Simulation summary

At the RPBE//rev-vdW-DF2 level, the reaction Cu(P(CH3)3)(Cp)* + O* → Cu(cyclo[CCHCHCHCH])(P(CH3)3)* + OH* on Cu(111) shows an activation barrier from the separately adsorbed reactants of 0.78 eV.
At the LAK on r2SCAN geometries level, a Zn atom (bonded to 4 O; 2.70 Å from the defect) at interstitial H (charge +1; as a hydroxyl; nearest metals Ga at 2.5 Å, In at 2.7 Å, Zn at 2.7 Å, Zn at 2.7 Å and Zn at 2.9 Å) in amorphous 1:1:2 indium-gallium-zinc oxide (remark: such values missed their lab check; a learned potential made the glass) shows a quadrupole coupling C_Q of ⁶⁷Zn of 29.7 MHz.
At the LAK ΔSCF on r2SCAN geometries level, an O atom (neighbours Ga at 1.84 Å (which has 4 O), In at 2.05 Å (6 O), In at 2.10 Å (5 O); 3.77 Å from the defect) at interstitial H (charge -1; as H on metal; nearest metals Zn at 1.9 Å, Ga at 2.0 Å, In at 2.1 Å, In at 3.1 Å and In at 3.1 Å) in amorphous 10:1:1 indium-gallium-zinc oxide (remark: not checked against measurements; a learned potential made the glass; usually not the lowest form at this charge; without the cell's charged background, about 0.2 eV higher per unit of positive charge) shows a core-level O 1s binding-energy shift (relative to its element's mean in the defect-free film) of -0.04 eV.
At the HSE06 (relaxed in HSE06) level, interstitial F in amorphous In-Zn oxide (In:Zn = 5:1) (at a site where it rests at charge -1 as a fluoride ion, with F bonded to In at 2.16 Å, In at 2.24 Å, In at 2.27 Å, Fermi level at the conduction band minimum, against ½F2) (remark: a learned potential made the glass; not checked against measurements; one site in one model; includes a lasting rearrangement of the glass) shows a formation energy (charge -1) of -2.75 eV.